First-principles data

Task: estimate the rMS-RPBEl result for ThNa2K2O4 (001) in C2/m (7.1 Å slab) (remark: doubtful: it includes the strain energy of another functional's geometry).
Answer: surface formation energy 0.23 J m⁻²

Q: What does SCAN+rVV10 give for Pd2MgCa2 (010) in Immm (11.7 Å slab) (remark: doubtful: it includes the strain energy of another functional's geometry)?
A: The surface formation energy is 1.17 J m⁻².

Q: What does DFT (r2SCAN) give for Sc2SbS (11-20) in R3m (7.4 Å slab)?
A: The surface formation energy is 0.98 J m⁻².

Task: estimate the PET-OMat-S (machine-learned potential) result for ZrHf2C2N (10-10) in P-3m1 (11.3 Å slab).
Answer: surface formation energy 3.40 J m⁻²